Computed values

DFT (PBEsol) run on Fe2Ni5 in C2/c finished: aggregate compressional wave velocity VP = 6.149 km s⁻¹, vt (polycrystal) = 3.195 km s⁻¹, Debye temperature derived from elastic moduli = 484.1 K
r2SCAN+D3(BJ) run on Sn3PtS8 in P-3m1 finished: enthalpy of formation = -0.59 eV per atom
DFT (r2SCAN) run on sodalite-type Ca4Al6O13, Na substituting for Al, 1 in 12 finished: M_tot per cell = 2 μB, maximum local spin moment = 0.379 μB
hybrid DFT (HSE06) run on ordered Mg2Hf0.25Zr0.75Pb in I4/mmm finished: computed bandgap energy = 0.00 eV
TPSS run on Mg7Sn in I4/mmm, Al substituting for Sn, 1 in 9 (remark: doubtful: it includes the strain energy of another functional's geometry) finished: substitutional energy = 0.69 eV
GAM run on TiTaMoAl(110) surface in P4mm, 6.9 Å film (remark: doubtful: it includes the strain energy of another functional's geometry) finished: surface energy = 2.86 J m-2
DFT (r2SCAN) run on MoCr(010) surface in Cmmm, 12.8 Å film finished: density of states N(E) averaged over approximately EF ± 0.2 eV = 0.742 states/eV per atom
DFT (r2SCAN) run on Sr8Pd5Au in I-4, neutral Au-on-Pd antisite (site 2 of 2), 28-atom cell, from the pure elements finished: energy of formation = -0.39 eV
hybrid DFT (HSE06) run on CoNiCu2(11-20) surface in R-3m, 7.4 Å film finished: computed bandgap energy = 0.00 eV
HISS run on Mn2Co3Si(010) surface in Cmmm, 11.9 Å film (remark: doubtful: it includes the strain energy of another functional's geometry) finished: surface energy = 1.65 J m-2
PBEsol+SOC run on CaLaS2, (110) thin film, about 12 Å thick ({100} on the underlying cubic axes) finished: E_vac − EF = 2.11 eV
BEEF-vdW run on LaNb2O6(110) surface in C2/m, 14.7 Å film finished: computed lowest direct band-gap energy E_dir = 0.672 eV
DFT (r2SCAN) run on L10 CoPt in P4/mmm, Be substituting for Co, 1 in 16 finished: density of states N(E) averaged over approximately EF ± 0.4 eV = 0.779 states/eV per atom, near-EF spin polarization = -63.20 %, M_tot per cell = 36.21 μB, maximum local spin moment = 2.153 μB
vdW-DF-cx run on BaPdI4O12 in P1, neutral O monovacancy (site 9 of 12), 36-atom cell, from the pure elements (remark: doubtful: it includes the strain energy of another functional's geometry) finished: energy of formation = 0.99 eV
rVV10 run on In5Ga3Te2Se6 in Cm, sheet, 2 layers finished: electron affinity χ = 4.78 eV
DFT (PBEsol) run on Hf3MnIr2 in P4/mmm, neutral Mn monovacancy, 24-atom cell finished: density of states N(E) averaged over approximately EF ± 0.4 eV = 0.543 states/eV per atom
DFT (PBEsol) run on CdO in P3m1 finished: computed occupied-unoccupied gap = 0.000 eV
DFT (r2SCAN) run on La2IrGe, (100) thin film, about 11 Å thick (on the ordered crystal's own axes), with Sc for the outermost La finished: density of states N(E) averaged over approximately EF ± 0.2 eV = 0.923 states/eV per atom
DFT (PBEsol) run on AgIn in P6/mmm finished: average volume per atom = 22.2 Å3/atom
DFT (r2SCAN) run on W2Mo8Cr(100) surface in C2/m, 15.3 Å film finished: mean nearest-neighbor separation = 2.634 Å, vertical distance between the film's topmost and bottommost nuclei = 14.27 Å, minimum interatomic distance = 2.562 Å
EAM (force field) run on Ag3Cu2 in R-3m (remark: without LO-TO splitting) finished: ω_max(Γ) = 229 1/cm
DFT (PBEsol) run on La2InGe2 in P4/mbm finished: average volume per atom = 25.4 Å3/atom
DFT (PBEsol) run on GaNbO4 in P2/c finished: enthalpy of formation = -2.44 eV per atom
HISS run on TiNb2Mo in Fm-3m finished: density of states N(E) averaged over approximately EF ± 0.2 eV = 1.257 states/eV per atom, average vF = 5.023 10⁵ m/s
hybrid DFT (HSE06) run on ordered In0.5Ga0.5AlBAs3 in Pm finished: mixing energy relative to InAlBAs3 and GaAlBAs3 in the Pm structure = 2.407 meV per atom
DFT (r2SCAN) run on awaruite (Ni3Fe), Sb substituting for Ni, 1 in 24 finished: cell length a = 3.548 Å, mean dopant–neighbour distance over the 12 closest atoms = 2.594 Å, volumetric strain based on volume per atom = 2.947 %
r2SCAN+SOC run on Ta2Te2Se, neutral Te vacancy (site 1 of 2) in a sheet, 30-atom cell, from the pure elements (remark: doubtful: it includes the strain energy of another functional's geometry) finished: energy of formation = 2.63 eV
PET-MAD-S 1.6 (machine-learned potential) run on CsLiZrF6 in P312 finished: average volume per atom = 18.5 Å3/atom
DFT (PBEsol) run on Zr4RhCo in I422 finished: density of states N(E) averaged over approximately EF ± 0.4 eV = 1.247 states/eV per atom
DFT-LDA run on AlB2-type YSi2, Sb substituting for Y, 1 in 8 finished: density of states N(E) averaged over approximately EF ± 0.4 eV = 0.537 states/eV per atom
optB88-vdW run on Rb2MoO2S2(001) surface in C2/c, 12.7 Å film finished: electron affinity χ = 3.42 eV
rVV10 run on AlCl3 in R-3, two-dimensional structure, 4 layers finished: electron affinity χ = 2.82 eV